Computed values

Li2Cd3SiAs4 [P-42m, no. 111]; r2SCAN; theoretical band gap Eg 0.61 eV
BiTiSbO6 [P312, no. 149]; DD-r2SCANH with spin-orbit coupling; theoretical band gap Eg 3.40 eV
Mg3ZnO4 [Pmn2_1, no. 31]; r2SCAN; theoretical band gap Eg 3.44 eV
CaPb3Br8 [P-43m]; HSE06; theoretical band gap Eg 3.60 eV